crystal & theory & remark & result \\
\hline
CaSi deposited on BeTe (110) & r2SCAN & - & interface energy per unit area -1.17 J/m2 \\
amorphous Al$_{0.8}$Si$_{0.2}$O$_{0.36}$N$_{0.83}$ on top of GaN & dielectric-dependent PBE0 & a learned potential made the glass & calculated insulator bandgap E$_g$ 4.561 eV \\